compound; symmetry; system; functional; remark; energy of formation [eV per atom]
ordered Sc0.5In0.5N; #156; -; r²SCAN; -; -1.02
HfCoVSi2; I-4m2; -; MACE-MPA-0 (machine-learned potential); -; -0.56
Sc5InN6; #65; -; SevenNet-l3i5 (machine-learned potential); -; -1.56
Ge2TiSnO6; #99; -; MACE-MPA-0 (machine-learned potential); -; -1.82
ScAlO3; #155; -; r²SCAN; -; -3.49
ScYAl2O6; #121; -; SevenNet-0+D3(BJ) (machine-learned potential); -; -3.33
GeSb2Se2Te2; #44; -; PET-OMat-S (machine-learned potential); -; -0.09
BaSrZr2O6; #25; -; r²SCAN; -; -3.57
LuCr4Ge2; #136; -; GGA-PBE; -; -0.09
ordered Hf0.5Ti0.5Ge; #59; -; revPBE; doubtful: it includes the strain energy of another functional's geometry; -0.44
As2Sb2S3Te3; #8; -; DFT-LDA; -; -0.11
CoAg; P-6m2; -; r²SCAN; doubtful: it includes the strain energy of another functional's geometry; 0.41
Li2TaNbS6; #146; -; PET-MAD-S 1.6 (machine-learned potential); -; -1.15
Mg2Hg4S3Te3; #156; -; GGA-PBE; doubtful: it includes the strain energy of another functional's geometry; -0.50
Cs2GeF6; Fm-3m; -; DFT-LDA; -; -2.99
NbAg; #221; -; MACE-MPA-0 (machine-learned potential); -; 0.54
Ca2N; #166; -; GGA-PBEsol; -; -1.06
ordered W0.5Mo0.5Te2; -; free-standing 2D crystal; r²SCAN; doubtful: it includes the strain energy of another functional's geometry; -0.18
ordered Sn0.75Si0.25Se2; #164; -; MACE-MPA-0+D3(BJ) (machine-learned potential); -; -0.37
IrWO5; #38; -; r²SCAN; doubtful: it includes the strain energy of another functional's geometry; -1.50
Sc2TaNbO8; #3; -; SevenNet-0 (machine-learned potential); -; -3.15
ordered AlP0.5Sb0.5; #156; -; revTPSS; -; -0.25
K3HoV2Se8; #4; -; GGA-PBE; -; -1.36
PdCd3; #221; -; GGA-PBE; -; -0.21
Sn2GeTe3; #164; -; GGA-PBE; -; -0.22
W2AgNi; Pmmm; -; r²SCAN; -; 0.54
La2GeSiO7; #8; -; MACE-MPA-0 (machine-learned potential); -; -3.05
AgBaF3; Pm-3m; -; GGA-PBE; -; -2.38
Ti3Cu2Ag; #59; -; AM05; doubtful: it includes the strain energy of another functional's geometry; -0.10
BiSbSeTe2; P21/m; -; MACE-MPA-0+D3(BJ) (machine-learned potential); -; -0.27
CuGaO2; R3m; -; r²SCAN; doubtful: it includes the strain energy of another functional's geometry; -1.18
LiOsCa2O6; #225; -; r²SCAN; -; -2.14